{"formula": "SnCu4Sr2Ge3", "sg": "P-4m2, No. 115", "case": "neutral V(Sr), relative to the pure elements, supercell of 30 atoms", "xc": "PBEsol", "formation energy E_f [eV]": 3.73}
{"formula": "Cr23C6", "sg": "Fm-3m, No. 225", "case": "Cd(Cr) (4-fold site), substituted fraction x = 1/23", "xc": "TPSS", "remark": "doubtful: it includes the strain energy of another functional's geometry", "energy of substitution [eV]": 1.86}
{"formula": "PtZrGe", "sg": "Pnma, No. 62", "case": "(010) face, 4.0 Å thin film", "xc": "r2SCAN", "specific surface energy [J m⁻²]": 1.78}
{"formula": "magnesium metasilicate post-perovskite", "sg": "Cmcm, No. 63", "xc": "DD-PBE0", "calculated widest DOS gap near the Fermi level E_F [eV]": 8.569, "calculated energy of the lowest unoccupied state relative to the highest occupied state [eV]": 8.569, "measured": "MgSiO3 (enstatite, Pbca): band gap 8.8 eV (300 K, normal-incidence specular reflectance)"}
{"formula": "D022 VAl3", "sg": "I4/mmm", "case": "Cd substituting for V, 1 in 9", "xc": "PBEsol", "energy of substitution [eV]": 2.70}
{"formula": "IrSr3O6", "sg": "P21/c, No. 14", "xc": "rVV10", "remark": "not the ground state", "largest on-site spin moment [μ_B]": 1.579}
{"formula": "Mo3W2Nb", "sg": "Cmmm, No. 65", "xc": "r2SCAN", "average volume per atom [Å³ per atom]": 16.1}
{"formula": "MoFeNi14", "sg": "P4/mmm", "case": "neutral Ni vacancy (site 1 of 5), 32-atom cell", "xc": "PBEsol", "N(E) within ~0.4 eV of E_F [states/eV per atom]": 1.276, "electron spin polarization in an energy window around E_F [%]": -38.60, "net spin magnetic moment per cell [μ_B]": 17.41, "largest on-site spin moment [μ_B]": 2.979}
{"formula": "FeNi3", "sg": "P63/mmc, No. 194", "xc": "HSE06", "remark": "doubtful: the run may have ended in a false, metastable or unconverged electronic or spin state", "N(E) within ~0.2 eV of E_F [states/eV per atom]": 0.298, "electron spin polarization in an energy window around E_F [%]": -31.53}
{"formula": "Hg5O4Cl2", "sg": "Ibam", "case": "neutral Hg vacancy (site 3 of 3), 44-atom cell, from the pure elements", "xc": "PBEsol", "formation energy E_f [eV]": 2.98}
{"formula": "AgPS", "sg": "Pnma, No. 62", "case": "(100) face, 11.8 Å thin film", "xc": "HSE06", "calculated min. direct gap [eV]": 1.073}
{"formula": "W2MoO8", "sg": "Amm2, No. 38", "case": "Nb(W) (7-fold site), substituted fraction x = 1/6", "xc": "r2SCAN+D3(BJ)", "N(E) within ~0.4 eV of E_F [states/eV per atom]": 0.215}
{"formula": "Cd2PdK2Cl8", "sg": "C2/m, No. 12", "xc": "r2SCAN", "calculated band gap [eV]": 1.97}
{"formula": "BiMnS2Cl", "sg": "Pnma, No. 62", "case": "(010) face, 7.7 Å thin film", "xc": "PBEsol", "remark": "not the ground state", "calculated band gap [eV]": 0.75}
{"formula": "Co5Ir", "sg": "P-62m, No. 189", "case": "Fe(Co) (next to 9 Co and 3 Ir), substituted fraction x = 1/30", "xc": "PET-OMat-S (machine-learned potential)", "energy of substitution [eV]": 0.01}
{"formula": "In4AuIrCaSr", "sg": "P1, No. 1", "xc": "PBEsol", "N(E) within ~0.4 eV of E_F [states/eV per atom]": 0.457, "enthalpy of mixing ΔH_mix from the Amm2 end members Sr2IrAuIn4 and Ca2IrAuIn4 [meV per atom]": 3.544}